Relaxed structures from a DFT study of H2 adsorbed on GaN(0001), with OH on three in four of the top Ga atoms and H2O on the rest

They can include metastable forms and reference structures, such as a clean host or a free molecule. Learned potentials proposed many of the starting structures, and made any amorphous part.

A slab (Ga48H26N48O12), relaxed in r2SCAN+rVV10 with the first 57 atoms held:
134
Lattice="11.0056 0 0 -5.5028 9.5311 0 0 0 29" pbc="T T F"
H 1.828 0.011 5
H -0.904 1.588 5.001
H 1.827 3.166 5.001
H 7.331 3.188 5
H 4.599 4.765 5.001
H 7.33 6.343 5
H 1.828 6.365 5.001
H -0.904 7.942 5.001
H 1.827 9.52 5.001
N 7.339 0.003 6.021
N 4.586 1.588 5.954
N 10.085 1.588 6.021
N 1.836 3.18 6.021
N 7.339 3.174 6.02
N -0.917 4.766 5.954
N 4.582 4.765 6.021
N -3.667 6.357 6.02
N 1.836 6.351 6.021
N -0.921 7.942 6.021
N 4.586 7.942 5.954
N -3.667 9.528 6.02
Ga 3.708 0.068 6.604
Ga 0.917 1.588 6.64
Ga 6.341 1.589 6.604
Ga 3.708 3.109 6.604
Ga -1.795 3.245 6.604
Ga 0.839 4.766 6.604
Ga 6.42 4.765 6.64
Ga -1.795 6.286 6.604
Ga 3.708 6.422 6.604
Ga 0.917 7.942 6.64
Ga 6.342 7.943 6.604
Ga 3.708 9.463 6.603
N 3.668 0 8.56
N 9.171 0 8.56
N 0.917 1.589 8.56
N 6.42 1.589 8.56
N -1.834 3.177 8.56
N 3.668 3.177 8.56
N 0.917 4.766 8.56
N 6.42 4.766 8.56
N -1.834 6.354 8.56
N 3.668 6.354 8.56
N -4.586 7.943 8.56
N 0.917 7.943 8.56
Ga 1.834 0 9.198
Ga 7.337 0 9.198
Ga -0.917 1.589 9.198
Ga 4.586 1.589 9.198
Ga 1.834 3.177 9.198
Ga 7.337 3.177 9.198
Ga -0.917 4.766 9.198
Ga 4.586 4.766 9.198
Ga -3.668 6.354 9.198
Ga 1.834 6.354 9.198
Ga -0.917 7.943 9.198
Ga 4.586 7.943 9.198
N -0.913 1.601 11.132
N 1.836 3.173 11.143
N 7.336 3.163 11.144
N -0.917 4.775 11.141
N 4.586 4.769 11.142
N 7.338 6.341 11.133
N 1.828 6.357 11.142
N -0.913 7.942 11.145
N 4.585 7.955 11.135
N -3.667 9.525 11.13
N 4.589 1.591 11.154
N 1.823 9.529 11.15
Ga 9.167 0.021 11.772
Ga 0.919 1.576 11.778
Ga 6.418 1.583 11.827
Ga -1.831 3.19 11.791
Ga 3.671 3.178 11.786
Ga 0.913 4.765 11.787
Ga 6.427 4.753 11.783
Ga -1.837 6.358 11.802
Ga 3.664 6.369 11.765
Ga -4.579 7.932 11.767
Ga 0.914 7.939 11.817
Ga -1.835 9.528 11.791
N 9.178 0.04 13.706
N 0.931 1.567 13.709
N -1.828 3.202 13.726
N 6.42 4.735 13.716
N 0.921 4.755 13.734
N -1.853 6.36 13.745
N 3.676 6.388 13.71
N 6.423 7.919 13.7
N -1.844 9.529 13.723
N 6.412 1.572 13.803
N 3.669 3.198 13.754
N 0.917 7.923 13.77
Ga 1.822 3.163 14.304
Ga 4.597 4.792 14.284
Ga 4.598 7.982 14.266
Ga -0.901 1.623 14.362
Ga 4.559 1.579 14.396
Ga 7.359 3.167 14.402
Ga -0.917 4.781 14.402
Ga 1.848 6.336 14.389
Ga 7.319 6.338 14.381
Ga -0.936 7.946 14.399
Ga -3.67 9.507 14.371
Ga 1.856 9.507 14.406
O 4.211 1.647 16.21
O -0.63 1.798 16.171
O 1.872 2.86 16.224
O 7.649 3.322 16.215
O -0.703 5.083 16.199
O 4.593 5.068 16.2
O 2.187 6.096 16.187
O 6.971 6.232 16.199
O -1.014 8.174 16.216
O 4.666 8.232 16.187
O -3.96 9.367 16.192
O 2.247 9.378 16.203
H 2.695 2.295 16.409
H 3.716 5.526 16.418
H 5.402 5.641 16.398
H 5.524 8.743 16.384
H 3.843 8.752 16.427
H 1.037 2.369 16.463
H 7.404 5.425 16.523
H 4.271 0.752 16.58
H 9.56 2.101 16.593
H 1.44 5.644 16.607
H -0.96 7.308 16.646
H -3.324 8.74 16.567
H -1.237 4.479 16.728
H 1.565 8.898 16.689
H 6.969 2.906 16.756
H 5.363 2.707 18.24
H 5.85 2.88 18.777

A slab (Ga48H26N48O12), relaxed in r2SCAN+rVV10 with the first 57 atoms held:
134
Lattice="11.0056 0 0 -5.5028 9.5311 0 0 0 29" pbc="T T F"
H 1.828 0.011 5
H -0.904 1.588 5.001
H 1.827 3.166 5.001
H 7.331 3.188 5
H 4.599 4.765 5.001
H 7.33 6.343 5
H 1.828 6.365 5.001
H -0.904 7.942 5.001
H 1.827 9.52 5.001
N 7.339 0.003 6.021
N 4.586 1.588 5.954
N 10.085 1.588 6.021
N 1.836 3.18 6.021
N 7.339 3.174 6.02
N -0.917 4.766 5.954
N 4.582 4.765 6.021
N -3.667 6.357 6.02
N 1.836 6.351 6.021
N -0.921 7.942 6.021
N 4.586 7.942 5.954
N -3.667 9.528 6.02
Ga 3.708 0.068 6.604
Ga 0.917 1.588 6.64
Ga 6.341 1.589 6.604
Ga 3.708 3.109 6.604
Ga -1.795 3.245 6.604
Ga 0.839 4.766 6.604
Ga 6.42 4.765 6.64
Ga -1.795 6.286 6.604
Ga 3.708 6.422 6.604
Ga 0.917 7.942 6.64
Ga 6.342 7.943 6.604
Ga 3.708 9.463 6.603
N 3.668 0 8.56
N 9.171 0 8.56
N 0.917 1.589 8.56
N 6.42 1.589 8.56
N -1.834 3.177 8.56
N 3.668 3.177 8.56
N 0.917 4.766 8.56
N 6.42 4.766 8.56
N -1.834 6.354 8.56
N 3.668 6.354 8.56
N -4.586 7.943 8.56
N 0.917 7.943 8.56
Ga 1.834 0 9.198
Ga 7.337 0 9.198
Ga -0.917 1.589 9.198
Ga 4.586 1.589 9.198
Ga 1.834 3.177 9.198
Ga 7.337 3.177 9.198
Ga -0.917 4.766 9.198
Ga 4.586 4.766 9.198
Ga -3.668 6.354 9.198
Ga 1.834 6.354 9.198
Ga -0.917 7.943 9.198
Ga 4.586 7.943 9.198
N -0.913 1.603 11.133
N 1.837 3.172 11.144
N 7.335 3.163 11.143
N -0.916 4.774 11.142
N 4.587 4.77 11.142
N 7.34 6.341 11.133
N 1.828 6.355 11.142
N -0.912 7.942 11.145
N 4.585 7.955 11.136
N -3.668 9.526 11.132
N 1.825 9.526 11.148
N 4.588 1.591 11.152
Ga 9.168 0.022 11.772
Ga 0.918 1.577 11.78
Ga 6.418 1.581 11.821
Ga -1.833 3.191 11.793
Ga 3.672 3.178 11.784
Ga 0.914 4.763 11.789
Ga 6.428 4.753 11.782
Ga -1.835 6.358 11.803
Ga 3.664 6.368 11.765
Ga -4.579 7.931 11.768
Ga 0.914 7.938 11.817
Ga -1.836 9.528 11.791
N 9.18 0.041 13.707
N 0.928 1.568 13.714
N -1.835 3.205 13.728
N 6.422 4.737 13.715
N 0.922 4.751 13.738
N -1.848 6.361 13.747
N 3.676 6.387 13.709
N 6.425 7.918 13.702
N -1.846 9.53 13.725
N 6.412 1.565 13.789
N 3.674 3.198 13.752
N 0.918 7.921 13.768
Ga 1.828 3.161 14.304
Ga 4.6 4.793 14.284
Ga 4.598 7.981 14.265
Ga -0.904 1.627 14.366
Ga 4.564 1.577 14.388
Ga 7.35 3.162 14.401
Ga -0.921 4.781 14.405
Ga 1.848 6.335 14.391
Ga 7.325 6.336 14.381
Ga -0.934 7.947 14.399
Ga -3.672 9.508 14.372
Ga 1.857 9.506 14.402
O 4.245 1.659 16.21
O -0.646 1.846 16.171
O 1.926 2.85 16.225
O 7.553 3.235 16.222
O -0.764 5.12 16.201
O 4.627 5.071 16.199
O 2.201 6.113 16.187
O 6.982 6.248 16.201
O -1.012 8.174 16.217
O 4.659 8.234 16.187
O -3.966 9.387 16.195
O 2.249 9.367 16.2
H 2.777 2.307 16.394
H 3.768 5.54 16.432
H 5.456 5.628 16.39
H 3.826 8.745 16.42
H 5.51 8.753 16.387
H 1.125 2.331 16.487
H 4.292 0.764 16.584
H 9.518 2.056 16.602
H 7.489 5.506 16.566
H 1.446 5.69 16.62
H -3.339 8.752 16.573
H 6.831 2.794 16.685
H -0.951 4.343 16.739
H -0.978 7.309 16.651
H 1.573 8.874 16.68
H 8.878 3.47 18.477
H -1.544 3.435 18.938

A slab (Ga48H26N48O12), relaxed in r2SCAN+rVV10 with the first 57 atoms held:
134
Lattice="11.0056 0 0 -5.5028 9.5311 0 0 0 29" pbc="T T F"
H 1.828 0.011 5
H -0.904 1.588 5.001
H 1.827 3.166 5.001
H 7.331 3.188 5
H 4.599 4.765 5.001
H 7.33 6.343 5
H 1.828 6.365 5.001
H -0.904 7.942 5.001
H 1.827 9.52 5.001
N 7.339 0.003 6.021
N 4.586 1.588 5.954
N 10.085 1.588 6.021
N 1.836 3.18 6.021
N 7.339 3.174 6.02
N -0.917 4.766 5.954
N 4.582 4.765 6.021
N -3.667 6.357 6.02
N 1.836 6.351 6.021
N -0.921 7.942 6.021
N 4.586 7.942 5.954
N -3.667 9.528 6.02
Ga 3.708 0.068 6.604
Ga 0.917 1.588 6.64
Ga 6.341 1.589 6.604
Ga 3.708 3.109 6.604
Ga -1.795 3.245 6.604
Ga 0.839 4.766 6.604
Ga 6.42 4.765 6.64
Ga -1.795 6.286 6.604
Ga 3.708 6.422 6.604
Ga 0.917 7.942 6.64
Ga 6.342 7.943 6.604
Ga 3.708 9.463 6.603
N 3.668 0 8.56
N 9.171 0 8.56
N 0.917 1.589 8.56
N 6.42 1.589 8.56
N -1.834 3.177 8.56
N 3.668 3.177 8.56
N 0.917 4.766 8.56
N 6.42 4.766 8.56
N -1.834 6.354 8.56
N 3.668 6.354 8.56
N -4.586 7.943 8.56
N 0.917 7.943 8.56
Ga 1.834 0 9.198
Ga 7.337 0 9.198
Ga -0.917 1.589 9.198
Ga 4.586 1.589 9.198
Ga 1.834 3.177 9.198
Ga 7.337 3.177 9.198
Ga -0.917 4.766 9.198
Ga 4.586 4.766 9.198
Ga -3.668 6.354 9.198
Ga 1.834 6.354 9.198
Ga -0.917 7.943 9.198
Ga 4.586 7.943 9.198
N -0.912 1.601 11.132
N 1.836 3.172 11.143
N 7.336 3.163 11.144
N -0.916 4.774 11.141
N 4.586 4.769 11.142
N 7.338 6.34 11.133
N 1.828 6.356 11.142
N -0.912 7.941 11.145
N 4.585 7.954 11.135
N -3.667 9.525 11.13
N 4.589 1.591 11.154
N 1.823 9.528 11.15
Ga 9.167 0.021 11.771
Ga 0.919 1.575 11.778
Ga 6.418 1.583 11.826
Ga -1.831 3.19 11.791
Ga 3.671 3.178 11.786
Ga 0.913 4.764 11.787
Ga 6.427 4.752 11.783
Ga -1.837 6.358 11.802
Ga 3.665 6.368 11.765
Ga -4.579 7.931 11.767
Ga 0.914 7.938 11.817
Ga -1.835 9.528 11.79
N 9.178 0.039 13.706
N 0.931 1.565 13.71
N -1.828 3.201 13.725
N 6.42 4.734 13.716
N 0.921 4.754 13.734
N -1.853 6.359 13.745
N 3.676 6.387 13.71
N 6.424 7.918 13.699
N -1.844 9.528 13.723
N 6.412 1.571 13.802
N 3.67 3.197 13.754
N 0.917 7.922 13.77
Ga 1.823 3.162 14.305
Ga 4.598 4.791 14.285
Ga 4.598 7.981 14.266
Ga -0.9 1.622 14.362
Ga 4.558 1.577 14.396
Ga 7.358 3.166 14.401
Ga -0.917 4.78 14.402
Ga 1.848 6.335 14.389
Ga 7.32 6.337 14.382
Ga -0.936 7.945 14.399
Ga -3.67 9.506 14.372
Ga 1.857 9.506 14.405
O 4.209 1.644 16.21
O -0.631 1.796 16.171
O 1.879 2.854 16.224
O 7.641 3.312 16.214
O -0.706 5.085 16.199
O 4.592 5.068 16.202
O 2.187 6.098 16.188
O 6.97 6.233 16.199
O -1.018 8.17 16.216
O 4.667 8.23 16.187
O -3.962 9.363 16.193
O 2.247 9.381 16.204
H 2.706 2.292 16.406
H 3.715 5.527 16.418
H 5.4 5.643 16.398
H 5.528 8.74 16.383
H 3.847 8.753 16.427
H 1.046 2.362 16.463
H 7.4 5.426 16.527
H 4.272 0.749 16.58
H 9.558 2.102 16.59
H 1.439 5.649 16.61
H -0.965 7.302 16.643
H -3.326 8.734 16.566
H 6.987 2.842 16.745
H -1.223 4.471 16.73
H 1.564 8.902 16.69
H 5.887 1.928 18.43
H 6.567 1.664 18.576

A slab (Ga48H26N48O12), relaxed in r2SCAN+rVV10 with the first 57 atoms held:
134
Lattice="11.0056 0 0 -5.5028 9.5311 0 0 0 29" pbc="T T F"
H 1.828 0.011 5
H -0.904 1.588 5.001
H 1.827 3.166 5.001
H 7.331 3.188 5
H 4.599 4.765 5.001
H 7.33 6.343 5
H 1.828 6.365 5.001
H -0.904 7.942 5.001
H 1.827 9.52 5.001
N 7.339 0.003 6.021
N 4.586 1.588 5.954
N 10.085 1.588 6.021
N 1.836 3.18 6.021
N 7.339 3.174 6.02
N -0.917 4.766 5.954
N 4.582 4.765 6.021
N -3.667 6.357 6.02
N 1.836 6.351 6.021
N -0.921 7.942 6.021
N 4.586 7.942 5.954
N -3.667 9.528 6.02
Ga 3.708 0.068 6.604
Ga 0.917 1.588 6.64
Ga 6.341 1.589 6.604
Ga 3.708 3.109 6.604
Ga -1.795 3.245 6.604
Ga 0.839 4.766 6.604
Ga 6.42 4.765 6.64
Ga -1.795 6.286 6.604
Ga 3.708 6.422 6.604
Ga 0.917 7.942 6.64
Ga 6.342 7.943 6.604
Ga 3.708 9.463 6.603
N 3.668 0 8.56
N 9.171 0 8.56
N 0.917 1.589 8.56
N 6.42 1.589 8.56
N -1.834 3.177 8.56
N 3.668 3.177 8.56
N 0.917 4.766 8.56
N 6.42 4.766 8.56
N -1.834 6.354 8.56
N 3.668 6.354 8.56
N -4.586 7.943 8.56
N 0.917 7.943 8.56
Ga 1.834 0 9.198
Ga 7.337 0 9.198
Ga -0.917 1.589 9.198
Ga 4.586 1.589 9.198
Ga 1.834 3.177 9.198
Ga 7.337 3.177 9.198
Ga -0.917 4.766 9.198
Ga 4.586 4.766 9.198
Ga -3.668 6.354 9.198
Ga 1.834 6.354 9.198
Ga -0.917 7.943 9.198
Ga 4.586 7.943 9.198
N -0.913 1.602 11.133
N 1.836 3.172 11.143
N 7.336 3.163 11.143
N -0.917 4.775 11.142
N 4.586 4.77 11.142
N 7.34 6.341 11.133
N 1.828 6.356 11.142
N -0.913 7.942 11.145
N 4.585 7.955 11.136
N -3.667 9.526 11.131
N 1.824 9.527 11.15
N 4.589 1.591 11.153
Ga 9.168 0.021 11.771
Ga 0.918 1.576 11.779
Ga 6.418 1.582 11.823
Ga -1.832 3.191 11.793
Ga 3.671 3.178 11.785
Ga 0.913 4.764 11.787
Ga 6.428 4.753 11.782
Ga -1.836 6.358 11.804
Ga 3.664 6.368 11.765
Ga -4.579 7.931 11.768
Ga 0.914 7.938 11.818
Ga -1.836 9.528 11.79
N 3.657 -0.001 13.723
N 9.179 0.04 13.706
N 0.928 1.568 13.712
N -1.831 3.203 13.727
N 6.421 4.736 13.715
N 0.922 4.753 13.734
N -1.85 6.36 13.748
N 3.676 6.388 13.71
N 6.424 7.919 13.701
N 6.412 1.569 13.795
N 3.671 3.198 13.752
N 0.917 7.921 13.771
Ga 1.825 3.162 14.304
Ga 4.598 4.792 14.283
Ga 4.598 7.981 14.266
Ga -0.903 1.624 14.365
Ga 4.562 1.578 14.392
Ga 7.354 3.164 14.401
Ga -0.918 4.78 14.403
Ga 1.849 6.335 14.389
Ga 7.322 6.337 14.382
Ga -0.936 7.947 14.4
Ga -3.671 9.508 14.372
Ga 1.857 9.507 14.404
O 4.233 1.657 16.211
O -0.644 1.818 16.172
O 1.91 2.853 16.224
O 7.602 3.28 16.219
O -0.718 5.097 16.201
O 4.611 5.066 16.199
O 2.183 6.086 16.187
O 6.972 6.237 16.2
O -1.025 8.19 16.215
O 4.663 8.233 16.188
O -3.962 9.377 16.194
O 2.255 9.383 16.2
H 2.752 2.303 16.398
H 3.741 5.523 16.426
H 5.428 5.635 16.391
H 5.52 8.745 16.386
H 3.839 8.754 16.423
H 1.097 2.346 16.481
H 7.437 5.457 16.544
H 4.284 0.761 16.581
H 9.525 2.061 16.595
H 1.43 5.629 16.591
H -3.325 8.752 16.569
H 6.899 2.848 16.718
H -1.103 4.395 16.736
H -0.952 7.335 16.662
H 1.571 8.925 16.703
H 1.458 7.42 18.384
H 1.029 7.828 18.836
